First-principles data

We ran DFT-PBE on Fe₃Sn (0001) (P6₃/mmc, No. 194) (8.5 Å thick film) (remark: doubtful: it includes the strain energy of another functional's geometry) and found that its surface energy is 1.32 J/m2.
We ran EAM (force field) on the (001) surface of NiAu (C2/m) (8.6 Å film) and found that its surface energy is 1.32 J/m2.